First-principles data

Ga2Pt3Sr (space group P6/mmm, #191), neutral missing Ga atom (V_Ga), 36-atom cell, chemical potentials of the pure elements / HSE (remark: doubtful: it includes the strain energy of another functional's geometry) / formation enthalpy: 2.26 eV
CuAgSr2As2 (space group P-6m2, #187), neutral missing As atom (V_As) (next to 3 Cu), 24-atom cell, chemical potentials of the pure elements / PBEsol+D3(BJ) (remark: doubtful: it includes the strain energy of another functional's geometry) / formation enthalpy: 3.87 eV
NaTl2MnCl6 (space group I4/m), neutral Tl interstitial, 30-atom cell, from the pure elements / r²SCAN / formation enthalpy: -0.29 eV
Ag2NaSbBr6 (space group R3, #146), neutral Na on the Ag site (Na_Ag) (site 2 of 2), 30-atom cell, chemical potentials of the pure elements / GGA-PBEsol / formation enthalpy: -2.54 eV
Ga3InAs4 (space group P3m1, #156), neutral missing In atom (V_In), 32-atom cell, chemical potentials of the pure elements / DFT-LDA (remark: doubtful) / formation enthalpy: 2.33 eV
Ga3InP2Sb2 (space group P-4m2, #115), neutral missing P atom (V_P), 32-atom cell, chemical potentials of the pure elements / r²SCAN+D3(BJ)-ATM+SOC (remark: doubtful: it includes the strain energy of another functional's geometry) / formation enthalpy: 3.01 eV
ZnRu2La2 (space group C2/m, #12), neutral Zn self-interstitial (Zn_i), 30-atom cell, chemical potentials of the pure elements / HSE (remark: doubtful: it includes the strain energy of another functional's geometry) / formation enthalpy: 1.22 eV
Ti2Ga (space group I4/mmm), neutral Ti-on-Ga antisite, 27-atom cell, Ga-rich / GGA-PBEsol / formation enthalpy: 1.77 eV
Cu3Au2Pt (space group C2/m, #12), neutral missing Cu atom (V_Cu) (next to 6 Au, 4 Cu and 2 Pt), 36-atom cell, chemical potentials of the pure elements / r²SCAN / formation enthalpy: 0.75 eV
AlB2-type NbB2, neutral missing B atom (V_B), supercell size: 24 atoms, chemical potential limit: Nb-rich / optB88-vdW (remark: doubtful: it includes the strain energy of another functional's geometry) / formation enthalpy: -0.75 eV
PtTiNb2S8 (space group P3m1), neutral O interstitial, 36-atom cell, from the pure elements / GGA-PBEsol (remark: doubtful: it includes the strain energy of another functional's geometry) / formation enthalpy: -0.45 eV
Al6CuTi (space group P4/mmm, #123), neutral B interstitial (B_i), 32-atom cell, chemical potentials of the pure elements / DFT-LDA (remark: doubtful: it includes the strain energy of another functional's geometry) / formation enthalpy: 0.52 eV
AlPdSrBa (space group R3m, #160), neutral Ba on the Sr site (Ba_Sr), 28-atom cell, chemical potentials of the pure elements / HSE (remark: doubtful: it includes the strain energy of another functional's geometry) / formation enthalpy: 0.05 eV
ZnBa2Si3 (space group Fmmm, #69), neutral missing Ba atom (V_Ba) (next to 8 Si and 4 Zn), 24-atom cell, chemical potentials of the pure elements / OFR2 (remark: doubtful: it includes the strain energy of another functional's geometry) / formation enthalpy: 2.52 eV
AlCo5MoTa (space group Amm2, #38), neutral H interstitial (H_i), 32-atom cell, chemical potentials of the pure elements / BEEF-vdW (remark: doubtful: it includes the strain energy of another functional's geometry) / formation enthalpy: 0.62 eV
SnTe (space group P-3m1, #164), neutral missing Sn atom (V_Sn), supercell size: 36 atoms, chemical potential limit: Te-rich / r²SCAN+SOC (remark: doubtful: it includes the strain energy of another functional's geometry) / formation enthalpy: -0.80 eV
SnZrHf (space group Pnma, #62), neutral Hf on the Sn site (Hf_Sn), 24-atom cell, chemical potentials of the pure elements / OFR2 (remark: doubtful: it includes the strain energy of another functional's geometry) / formation enthalpy: 1.65 eV
Cr2MnSe4 (space group P-1, #2), neutral missing Mn atom (V_Mn), 28-atom cell, chemical potentials of the pure elements / GGA-PBEsol / formation enthalpy: 0.44 eV
CuSr (space group Pnma, #62), neutral Sr self-interstitial (Sr_i), supercell size: 32 atoms, chemical potential limit: Sr-rich / GGA-PBEsol (remark: doubtful) / formation enthalpy: 2.02 eV
InVSc2N (space group P4/mmm, #123), neutral missing N atom (Va_N), 30-atom cell, chemical potentials of the pure elements / GGA-PBEsol / formation enthalpy: 4.73 eV
Ga2RuHf6 (space group P-62m, #189), neutral missing Hf atom (V_Hf) (14-fold site), 27-atom cell, chemical potentials of the pure elements / SCAN (remark: doubtful: it includes the strain energy of another functional's geometry) / formation enthalpy: 3.00 eV
K2NbRuO6 (space group Fm-3m), neutral Ru vacancy, 40-atom cell, from the pure elements / GGA-PBEsol / formation enthalpy: 8.96 eV
Be4NaAs3 (space group R-3m, #166), neutral missing As atom (V_As) (4-fold site), 32-atom cell, chemical potentials of the pure elements / r²SCAN / formation enthalpy: 3.40 eV
Zn2Ti3N (space group P4132, #213), neutral missing Ti atom (V_Ti), 24-atom cell, chemical potentials of the pure elements / GGA-PBEsol / formation enthalpy: 2.87 eV
GaB4P5 (space group Imm2, #44), neutral F interstitial (F_i), 30-atom cell, chemical potentials of the pure elements / vdW-DF3-opt2 (remark: doubtful: it includes the strain energy of another functional's geometry) / formation enthalpy: 0.54 eV
GaMo2TiC2 (space group P63/mmc, #194), neutral Ga on the C site (Ga_C), 48-atom cell, chemical potentials of the pure elements / GGA-PBEsol / formation enthalpy: 4.29 eV
Mo3W2Ta3 (space group R-3m, #166), neutral missing Ta atom (V_Ta), 32-atom cell, chemical potentials of the pure elements / r²SCAN+SOC (remark: doubtful: it includes the strain energy of another functional's geometry) / formation enthalpy: 5.09 eV
Cu4RhNb (space group F-43m, #216), neutral Nb on the Rh site (Nb_Rh), 24-atom cell, chemical potentials of the pure elements / SG4 (remark: doubtful: it includes the strain energy of another functional's geometry) / formation enthalpy: 1.33 eV
Mg6In8Ga (space group R-3), neutral In vacancy (next to 1 Ga, 7 In and 5 Mg), 30-atom cell, from the pure elements / GGA-PBEsol / formation enthalpy: 0.41 eV
YSiTe3, neutral missing Si atom (V_Si) in a sheet, 40-atom cell, chemical potentials of the pure elements / GGA-PBEsol / formation enthalpy: 2.80 eV
In6N5As (space group P31m), neutral As-on-In antisite (site 3 of 3), 36-atom cell, from the pure elements / DFT-LDA (remark: doubtful: it includes the strain energy of another functional's geometry) / formation enthalpy: 1.75 eV
Zr3Hf5C8 (space group P3m1, #156), neutral missing C atom (V_C) (site 8 of 8), 48-atom cell, chemical potentials of the pure elements / HSE (remark: doubtful: it includes the strain energy of another functional's geometry) / formation enthalpy: 0.81 eV